Task: estimate the rVV10 result for a freestanding sheet of AgSb2F12 (space group P-1) (2-layer).
Answer: cleavage energy 0.26 J/m2

Q: What does r²SCAN give for a neutral Pd vacancy (V_Pd) (site 4 of 4) in intermetallic Nb2Pd9Bi (space group P4/mmm) (pure-element reservoirs, 24-atom supercell)?
A: The formation energy is 1.36 eV.

Task: estimate the mBEEF result for a freestanding sheet of SrI2 (strontium iodide) (space group R-3m) (layer count 1).
Answer: hole mass (harmonic mean over directions) 0.853 m_e

Task: estimate the HSE result for the (11-20) surface of Ti2GaC (titanium gallium carbide) (space group R-3m) (6.1-Å-thick slab).
Answer: theoretical band gap 0.00 eV

Task: estimate the r2SCAN+rVV10 result for an intermetallic MgYAl4(100) slab (space group Immm) (8.9-Å-thick slab).
Answer: surface energy 1.29 J/m2

Q: What does r²SCAN give for the (100) surface of CaZn2GaSi (space group I-4m2) (4.0 Å film)?
A: The work function is 4.28 eV.

Q: What does HISS give for the (100) surface of PtAg2 (space group P2/m) (6.9 Å film)?
A: The work function is 4.81 eV.

Q: What does DFT-LDA give for a freestanding sheet of Zr3Ti2S10 (zirconium titanium sulfide) (space group C2/m) (2-layer)?
A: The ionization energy is 6.34 eV.

Task: estimate the r²SCAN result for an intermetallic Fe2CoNi3(010) slab (space group Cmmm) (5.2-Å-thick slab).
Answer: mean distance to the nearest neighbour 2.435 Å, distance between the film's outermost nuclei 3.432 Å and shortest distance between two atoms 2.422 Å

Q: What does GGA-PBEsol give for an intermetallic ZrRuFeSn(110) slab (space group F-43m) (8.9-Å-thick slab)?
A: The net magnetic moment is 0.19 μB/atom.

Task: estimate the r²SCAN result for Cl incorporated on the O sublattice (Cl_O) (3-fold site) in Mn5O8 (manganese oxide) (space group R-3m) (on 1 of 16 sublattice sites).
Answer: largest spin moment on one atom 4.378 μB

Task: estimate the r²SCAN result for Cd incorporated on the Zr sublattice (Cd_Zr) in rock-salt ZrC (space group Fm-3m) (25% Cd-doped).
Answer: lattice constant a 4.734 Å, mean distance from the doped site to its 6 nearest neighbours 2.367 Å and change in volume per atom 1.456 %